{"formula": "orthorhombic ScZnCrO₄", "sg": "#74", "case": "neutral Cr antisite on the Sc site, 28-atom cell", "xc": "r2SCAN meta-GGA", "mean outward shift of the defect site's first shell of neighbours [Å]": -0.078, "largest shift of a host atom [Å]": 0.093}
{"formula": "K3AgAu2As2", "sg": "C2/m", "xc": "HSE06 hybrid DFT", "formation energy [eV/atom]": -0.51}